Calculated properties

- tetragonal NbMnPd14 (P4/mmm), point defect Ag_{Pd} (site 1 of 5), 1 in 28: GGA-PBEsol lattice parameter a 5.501 Å, c-axis lattice parameter 7.751 Å, doped-site bond distance d_avg, averaged over the 12 nearest neighbours 2.783 Å, ΔV/V (per-atom volumes) 0.376 %
- trigonal Ti3Co2Cu (P-3m1): r²SCAN lattice parameter a 4.260 Å, c-axis lattice parameter 5.237 Å, mass density 6.556 g/cm3, average nearest-neighbor distance ⟨d_NN⟩ 2.602 Å, shortest interatomic contact 2.595 Å
- α-dibismuth tritelluride, point defect Si_{Bi}, 1 in 14: r²SCAN+D3(BJ) lattice parameter a 4.365 Å, c-axis lattice parameter 31.41 Å, doped-site bond distance d_avg, averaged over the 6 nearest neighbours 3.006 Å, ΔV/V (per-atom volumes) -1.929 %
- La4SiAs2Se (P2/m), P substituting for Si, 1 in 4: r²SCAN lattice parameter a 7.568 Å, b-axis length 4.373 Å, c-axis lattice parameter 7.577 Å, doped-site bond distance d_avg, averaged over the 6 nearest neighbours 3.064 Å, ΔV/V (per-atom volumes) -0.557 %
- orthorhombic SnGe2Si5 (Pmm2): r²SCAN lattice parameter a 3.977 Å, b-axis length 3.984 Å, c-axis lattice parameter 11.30 Å
- cubic HfRhCoGa (F-43m): GGA-PBEsol lattice parameter a 6.093 Å, mass density 12.04 g/cm3, average nearest-neighbor distance ⟨d_NN⟩ 2.638 Å, Rh–neighbour distance averaged over the 8 closest atoms 2.638 Å
- tetragonal manganese monotelluride (I-4m2), point defect Se_{Te}, 1 in 16: GGA-PBEsol lattice parameter a 4.368 Å, c-axis lattice parameter 5.966 Å, doped-site bond distance d_avg, averaged over the 4 nearest neighbours 2.471 Å, ΔV/V (per-atom volumes) -1.535 %
- trigonal In3GaAs4 (P3m1), point defect Ge_{Ga}, 1 in 4: r²SCAN lattice parameter a 4.257 Å, c-axis lattice parameter 13.91 Å, doped-site bond distance d_avg, averaged over the 4 nearest neighbours 2.574 Å, ΔV/V (per-atom volumes) 0.707 %
- monoclinic Ga3Al5As6Sb2 (Cm), point defect Te_{Sb} (next to 3 Al and 1 Ga), 1 in 6: r²SCAN lattice parameter a 7.128 Å, b-axis length 4.114 Å, c-axis lattice parameter 26.93 Å, doped-site bond distance d_avg, averaged over the 4 nearest neighbours 2.704 Å, ΔV/V (per-atom volumes) 0.778 %
- tetragonal Hf2Co2Pt2ZnAl (P-4m2), point defect Cu_{Zn}, 1 in 4: GGA-PBEsol lattice parameter a 4.377 Å, c-axis lattice parameter 6.165 Å, doped-site bond distance d_avg, averaged over the 8 nearest neighbours 2.698 Å, ΔV/V (per-atom volumes) -0.348 %
- hexagonal Sr2CuZn2Sb3 (P63/mmc), point defect Mg_{Cu}, 1 in 6: r²SCAN lattice parameter a 4.543 Å, c-axis lattice parameter 24.29 Å, doped-site bond distance d_avg, averaged over the 3 nearest neighbours 2.716 Å, ΔV/V (per-atom volumes) 1.254 %
- L12 TbTl3: GGA-PBEsol (remark: not the ground state) lattice parameter a 4.683 Å [observed: a = 4.679 Å (ordered Cu3Au type)]
- hexagonal LaZnIn (P63mc), point defect Cd_{In}, 1 in 8: r²SCAN lattice parameter a 4.765 Å, c-axis lattice parameter 7.879 Å, doped-site bond distance d_avg, averaged over the 3 nearest neighbours 2.792 Å, ΔV/V (per-atom volumes) 0.087 %
- monoclinic Hg2Zn2S3Te (Pm), point defect Al_{Zn} (site 2 of 4), 1 in 8: r²SCAN lattice parameter a 7.171 Å, b-axis length 4.102 Å, c-axis lattice parameter 13.64 Å, doped-site bond distance d_avg, averaged over the 4 nearest neighbours 2.386 Å, ΔV/V (per-atom volumes) 1.081 %
- orthorhombic Ca2Pt3CuAs4 (C222), point defect Pb_{As} (site 2 of 3), 1 in 12: r²SCAN lattice parameter a 6.066 Å, b-axis length 6.066 Å, c-axis lattice parameter 10.48 Å, doped-site bond distance d_avg, averaged over the 4 nearest neighbours 2.737 Å, ΔV/V (per-atom volumes) 1.852 %
- rock-salt cadmium(II) telluride: r²SCAN lattice parameter a 6.087 Å, mass density 7.068 g/cm3, average nearest-neighbor distance ⟨d_NN⟩ 3.044 Å, Cd–neighbour distance averaged over the 6 closest atoms 3.044 Å [observed: CdTe (F-43m): density 5.84 g/cm³]